First-principles data

AgV2S4 (No. 12) | r2SCAN (remark: the magnetic order is undecided) | largest atomic magnetic moment 1.42 μ_B | μ_0M 0.27 T | absolute spin polarisation at the Fermi level 100 % | energy by which FM order is favored over the best competing order 2 meV per magnetic atom
Ti2Mn4Pd2Au (I4/mmm) | r2SCAN | largest atomic magnetic moment 3.95 μ_B | μ_0M 0.00 T | absolute spin polarisation at the Fermi level 0.0 % | energy by which FM order is favored over the best competing order -302 meV per magnetic atom
Bi2NiHfO6 (R3) | r2SCAN | largest atomic magnetic moment 1.67 μ_B | μ_0M 0.00 T | energy by which FM order is favored over the best competing order -2 meV per magnetic atom
Cu4Mn7O16 (No. 10) | r2SCAN | largest atomic magnetic moment 2.78 μ_B | μ_0M 0.89 T | energy by which FM order is favored over the best competing order 7.2 meV per magnetic atom